Computed values

* gaseous MoMeCl, name: chloro(methyl)molybdenum: binary-encounter-Bethe (BEB) theory on Hartree-Fock orbitals with an ωB97M-V threshold (remark: not checked against measurements; Hartree-Fock's electronic state may differ from DFT's) electron-impact ionisation rate coefficient for Maxwellian electrons at kT = 2 eV 4.5e-16 m³/s, electron-impact ionisation rate coefficient for Maxwellian electrons at kT = 3 eV 3.2e-15 m³/s, electron-impact ionisation rate coefficient for Maxwellian electrons at kT = 5 eV 1.9e-14 m³/s, electron-impact ionisation rate coefficient for Maxwellian electrons at kT = 10 eV 9e-14 m³/s
* gaseous Ru(N2), name: (dinitrogen)ruthenium: binary-encounter-Bethe (BEB) theory on Hartree-Fock orbitals with an ωB97M-V threshold (remark: not checked against measurements; Hartree-Fock's electronic state may differ from DFT's) electron-impact ionisation rate coefficient for Maxwellian electrons at kT = 2 eV 1.1e-15 m³/s, electron-impact ionisation rate coefficient for Maxwellian electrons at kT = 3 eV 5.5e-15 m³/s, electron-impact ionisation rate coefficient for Maxwellian electrons at kT = 5 eV 2.4e-14 m³/s, electron-impact ionisation rate coefficient for Maxwellian electrons at kT = 10 eV 9e-14 m³/s
* gaseous AlCl3(NHMe2), name: trichloro(dimethylamine)aluminium: binary-encounter-Bethe (BEB) theory on Hartree-Fock orbitals with an ωB97M-V threshold (remark: not checked against measurements) electron-impact ionisation rate coefficient for Maxwellian electrons at kT = 2 eV 2.8e-16 m³/s, electron-impact ionisation rate coefficient for Maxwellian electrons at kT = 3 eV 2.9e-15 m³/s, electron-impact ionisation rate coefficient for Maxwellian electrons at kT = 5 eV 2.2e-14 m³/s, electron-impact ionisation rate coefficient for Maxwellian electrons at kT = 10 eV 1.2e-13 m³/s
* gaseous InMe(hfac), name: (hexafluoroacetylacetonato)(methyl)indium: binary-encounter-Bethe (BEB) theory on Hartree-Fock orbitals with an ωB97M-V threshold (remark: not checked against measurements) electron-impact ionisation rate coefficient for Maxwellian electrons at kT = 2 eV 4.3e-16 m³/s, electron-impact ionisation rate coefficient for Maxwellian electrons at kT = 3 eV 2.9e-15 m³/s, electron-impact ionisation rate coefficient for Maxwellian electrons at kT = 5 eV 1.8e-14 m³/s, electron-impact ionisation rate coefficient for Maxwellian electrons at kT = 10 eV 1.1e-13 m³/s
* gaseous WF3Cl2, name: dichlorotrifluorotungsten: binary-encounter-Bethe (BEB) theory on Hartree-Fock orbitals with an ωB97M-V threshold (remark: not checked against measurements; Hartree-Fock's electronic state may differ from DFT's) electron-impact ionisation rate coefficient for Maxwellian electrons at kT = 2 eV 1.2e-16 m³/s, electron-impact ionisation rate coefficient for Maxwellian electrons at kT = 3 eV 1.2e-15 m³/s, electron-impact ionisation rate coefficient for Maxwellian electrons at kT = 5 eV 9.7e-15 m³/s, electron-impact ionisation rate coefficient for Maxwellian electrons at kT = 10 eV 6.2e-14 m³/s
* gaseous AlH2(NMe2), name: (dimethylamido)dihydridoaluminium: binary-encounter-Bethe (BEB) theory on Hartree-Fock orbitals with an ωB97M-V threshold (remark: not checked against measurements) electron-impact ionisation rate coefficient for Maxwellian electrons at kT = 2 eV 3.9e-16 m³/s, electron-impact ionisation rate coefficient for Maxwellian electrons at kT = 3 eV 2.8e-15 m³/s, electron-impact ionisation rate coefficient for Maxwellian electrons at kT = 5 eV 1.7e-14 m³/s, electron-impact ionisation rate coefficient for Maxwellian electrons at kT = 10 eV 8.4e-14 m³/s
* gaseous GeMe3(CF3), name: trimethyl(trifluoromethyl)germane: binary-encounter-Bethe (BEB) theory on Hartree-Fock orbitals with an ωB97M-V threshold (remark: not checked against measurements) electron-impact ionisation rate coefficient for Maxwellian electrons at kT = 2 eV 2e-16 m³/s, electron-impact ionisation rate coefficient for Maxwellian electrons at kT = 3 eV 1.9e-15 m³/s, electron-impact ionisation rate coefficient for Maxwellian electrons at kT = 5 eV 1.5e-14 m³/s, electron-impact ionisation rate coefficient for Maxwellian electrons at kT = 10 eV 8.9e-14 m³/s
* gaseous 2-C4F8, name: (E)-octafluoro-2-butene: binary-encounter-Bethe (BEB) theory on Hartree-Fock orbitals with an ωB97M-V threshold (remark: not checked against measurements) electron-impact ionisation rate coefficient for Maxwellian electrons at kT = 2 eV 4.1e-17 m³/s, electron-impact ionisation rate coefficient for Maxwellian electrons at kT = 3 eV 4.7e-16 m³/s, electron-impact ionisation rate coefficient for Maxwellian electrons at kT = 5 eV 4.8e-15 m³/s, electron-impact ionisation rate coefficient for Maxwellian electrons at kT = 10 eV 4.1e-14 m³/s
* gaseous GeMe3(Me-amd), name: (N,N'-dimethylacetamidinato)trimethylgermane: binary-encounter-Bethe (BEB) theory on Hartree-Fock orbitals with an ωB97M-V threshold (remark: not checked against measurements) electron-impact ionisation rate coefficient for Maxwellian electrons at kT = 2 eV 8.3e-16 m³/s, electron-impact ionisation rate coefficient for Maxwellian electrons at kT = 3 eV 5.6e-15 m³/s, electron-impact ionisation rate coefficient for Maxwellian electrons at kT = 5 eV 3.4e-14 m³/s, electron-impact ionisation rate coefficient for Maxwellian electrons at kT = 10 eV 1.8e-13 m³/s
* gaseous MoCl5(NCO), name: pentachloro(isocyanato)molybdenum: binary-encounter-Bethe (BEB) theory on Hartree-Fock orbitals with an ωB97M-V threshold (remark: not checked against measurements; Hartree-Fock's electronic state may differ from DFT's) electron-impact ionisation rate coefficient for Maxwellian electrons at kT = 2 eV 3e-16 m³/s, electron-impact ionisation rate coefficient for Maxwellian electrons at kT = 3 eV 3.1e-15 m³/s, electron-impact ionisation rate coefficient for Maxwellian electrons at kT = 5 eV 2.4e-14 m³/s, electron-impact ionisation rate coefficient for Maxwellian electrons at kT = 10 eV 1.4e-13 m³/s
* gaseous Ir(C2H4)(CO), name: carbonyl(ethylene)iridium: binary-encounter-Bethe (BEB) theory on Hartree-Fock orbitals with an ωB97M-V threshold (remark: not checked against measurements; Hartree-Fock's electronic state may differ from DFT's) electron-impact ionisation rate coefficient for Maxwellian electrons at kT = 2 eV 6.3e-16 m³/s, electron-impact ionisation rate coefficient for Maxwellian electrons at kT = 3 eV 4.1e-15 m³/s, electron-impact ionisation rate coefficient for Maxwellian electrons at kT = 5 eV 2.2e-14 m³/s, electron-impact ionisation rate coefficient for Maxwellian electrons at kT = 10 eV 1e-13 m³/s
* gaseous SnClI3, name: chlorotriiodotin: binary-encounter-Bethe (BEB) theory on Hartree-Fock orbitals with an ωB97M-V threshold (remark: not checked against measurements) electron-impact ionisation rate coefficient for Maxwellian electrons at kT = 2 eV 7.7e-16 m³/s, electron-impact ionisation rate coefficient for Maxwellian electrons at kT = 3 eV 6.3e-15 m³/s, electron-impact ionisation rate coefficient for Maxwellian electrons at kT = 5 eV 3.8e-14 m³/s, electron-impact ionisation rate coefficient for Maxwellian electrons at kT = 10 eV 1.8e-13 m³/s
* gaseous WF2(OH), name: difluoro(hydroxo)tungsten: binary-encounter-Bethe (BEB) theory on Hartree-Fock orbitals with an ωB97M-V threshold (remark: not checked against measurements; Hartree-Fock's electronic state may differ from DFT's; a ground state's spin is unsure) electron-impact ionisation rate coefficient for Maxwellian electrons at kT = 2 eV 2.5e-16 m³/s, electron-impact ionisation rate coefficient for Maxwellian electrons at kT = 3 eV 1.6e-15 m³/s, electron-impact ionisation rate coefficient for Maxwellian electrons at kT = 5 eV 9.4e-15 m³/s, electron-impact ionisation rate coefficient for Maxwellian electrons at kT = 10 eV 4.9e-14 m³/s
* gaseous IrOBr3, name: tribromooxoiridium: binary-encounter-Bethe (BEB) theory on Hartree-Fock orbitals with an ωB97M-V threshold (remark: not checked against measurements; Hartree-Fock's electronic state may differ from DFT's) electron-impact ionisation rate coefficient for Maxwellian electrons at kT = 2 eV 4.3e-16 m³/s, electron-impact ionisation rate coefficient for Maxwellian electrons at kT = 3 eV 3.6e-15 m³/s, electron-impact ionisation rate coefficient for Maxwellian electrons at kT = 5 eV 2.3e-14 m³/s, electron-impact ionisation rate coefficient for Maxwellian electrons at kT = 10 eV 1.2e-13 m³/s
* gaseous As(OH), name: hydroxoarsenic: binary-encounter-Bethe (BEB) theory on Hartree-Fock orbitals with an ωB97M-V threshold (remark: not checked against measurements) electron-impact ionisation rate coefficient for Maxwellian electrons at kT = 2 eV 3.2e-16 m³/s, electron-impact ionisation rate coefficient for Maxwellian electrons at kT = 3 eV 2e-15 m³/s, electron-impact ionisation rate coefficient for Maxwellian electrons at kT = 5 eV 1e-14 m³/s, electron-impact ionisation rate coefficient for Maxwellian electrons at kT = 10 eV 4.5e-14 m³/s
* gaseous SiMe3(SMe), name: (methanethiolato)trimethylsilane: binary-encounter-Bethe (BEB) theory on Hartree-Fock orbitals with an ωB97M-V threshold (remark: not checked against measurements) electron-impact ionisation rate coefficient for Maxwellian electrons at kT = 2 eV 5.6e-16 m³/s, electron-impact ionisation rate coefficient for Maxwellian electrons at kT = 3 eV 4.1e-15 m³/s, electron-impact ionisation rate coefficient for Maxwellian electrons at kT = 5 eV 2.6e-14 m³/s, electron-impact ionisation rate coefficient for Maxwellian electrons at kT = 10 eV 1.3e-13 m³/s
* gaseous WO2(OiPr)2, name: diisopropoxodioxotungsten: binary-encounter-Bethe (BEB) theory on Hartree-Fock orbitals with an ωB97M-V threshold (remark: not checked against measurements; Hartree-Fock's electronic state may differ from DFT's) electron-impact ionisation rate coefficient for Maxwellian electrons at kT = 2 eV 2.5e-16 m³/s, electron-impact ionisation rate coefficient for Maxwellian electrons at kT = 3 eV 2.6e-15 m³/s, electron-impact ionisation rate coefficient for Maxwellian electrons at kT = 5 eV 2.1e-14 m³/s, electron-impact ionisation rate coefficient for Maxwellian electrons at kT = 10 eV 1.3e-13 m³/s
* gaseous IrH(PF3)2, name: hydridobis(trifluorophosphine)iridium: binary-encounter-Bethe (BEB) theory on Hartree-Fock orbitals with an ωB97M-V threshold (remark: not checked against measurements; Hartree-Fock's electronic state may differ from DFT's) electron-impact ionisation rate coefficient for Maxwellian electrons at kT = 2 eV 4.6e-16 m³/s, electron-impact ionisation rate coefficient for Maxwellian electrons at kT = 3 eV 3.1e-15 m³/s, electron-impact ionisation rate coefficient for Maxwellian electrons at kT = 5 eV 1.8e-14 m³/s, electron-impact ionisation rate coefficient for Maxwellian electrons at kT = 10 eV 9.4e-14 m³/s
* gaseous LuMe, name: methyllutetium: binary-encounter-Bethe (BEB) theory on Hartree-Fock orbitals with an ωB97M-V threshold (remark: not checked against measurements; Hartree-Fock's electronic state may differ from DFT's) electron-impact ionisation rate coefficient for Maxwellian electrons at kT = 2 eV 1.7e-15 m³/s, electron-impact ionisation rate coefficient for Maxwellian electrons at kT = 3 eV 7.3e-15 m³/s, electron-impact ionisation rate coefficient for Maxwellian electrons at kT = 5 eV 2.7e-14 m³/s, electron-impact ionisation rate coefficient for Maxwellian electrons at kT = 10 eV 9e-14 m³/s
* gaseous MoO(OMe)2, name: dimethoxooxomolybdenum: binary-encounter-Bethe (BEB) theory on Hartree-Fock orbitals with an ωB97M-V threshold (remark: not checked against measurements; Hartree-Fock's electronic state may differ from DFT's; a ground state's spin is unsure) electron-impact ionisation rate coefficient for Maxwellian electrons at kT = 2 eV 5.9e-16 m³/s, electron-impact ionisation rate coefficient for Maxwellian electrons at kT = 3 eV 3.4e-15 m³/s, electron-impact ionisation rate coefficient for Maxwellian electrons at kT = 5 eV 1.8e-14 m³/s, electron-impact ionisation rate coefficient for Maxwellian electrons at kT = 10 eV 9.2e-14 m³/s
* gaseous PH2(OtBu), name: (tert-butoxy)phosphine: binary-encounter-Bethe (BEB) theory on Hartree-Fock orbitals with an ωB97M-V threshold (remark: not checked against measurements) electron-impact ionisation rate coefficient for Maxwellian electrons at kT = 2 eV 3e-16 m³/s, electron-impact ionisation rate coefficient for Maxwellian electrons at kT = 3 eV 2.5e-15 m³/s, electron-impact ionisation rate coefficient for Maxwellian electrons at kT = 5 eV 1.8e-14 m³/s, electron-impact ionisation rate coefficient for Maxwellian electrons at kT = 10 eV 9.9e-14 m³/s
* gaseous AlMe2(AsH3), name: (arsine)dimethylaluminium: binary-encounter-Bethe (BEB) theory on Hartree-Fock orbitals with an ωB97M-V threshold (remark: not checked against measurements) electron-impact ionisation rate coefficient for Maxwellian electrons at kT = 2 eV 1.9e-15 m³/s, electron-impact ionisation rate coefficient for Maxwellian electrons at kT = 3 eV 8.1e-15 m³/s, electron-impact ionisation rate coefficient for Maxwellian electrons at kT = 5 eV 3.4e-14 m³/s, electron-impact ionisation rate coefficient for Maxwellian electrons at kT = 10 eV 1.3e-13 m³/s
* gaseous SbClBr, name: bromochloroantimony: binary-encounter-Bethe (BEB) theory on Hartree-Fock orbitals with an ωB97M-V threshold (remark: not checked against measurements) electron-impact ionisation rate coefficient for Maxwellian electrons at kT = 2 eV 4.8e-16 m³/s, electron-impact ionisation rate coefficient for Maxwellian electrons at kT = 3 eV 3.5e-15 m³/s, electron-impact ionisation rate coefficient for Maxwellian electrons at kT = 5 eV 2e-14 m³/s, electron-impact ionisation rate coefficient for Maxwellian electrons at kT = 10 eV 9.4e-14 m³/s
* gaseous ScCl3(AsH3), name: (arsine)trichloroscandium: binary-encounter-Bethe (BEB) theory on Hartree-Fock orbitals with an ωB97M-V threshold (remark: not checked against measurements; Hartree-Fock's electronic state may differ from DFT's) electron-impact ionisation rate coefficient for Maxwellian electrons at kT = 2 eV 3.1e-16 m³/s, electron-impact ionisation rate coefficient for Maxwellian electrons at kT = 3 eV 3.1e-15 m³/s, electron-impact ionisation rate coefficient for Maxwellian electrons at kT = 5 eV 2.3e-14 m³/s, electron-impact ionisation rate coefficient for Maxwellian electrons at kT = 10 eV 1.2e-13 m³/s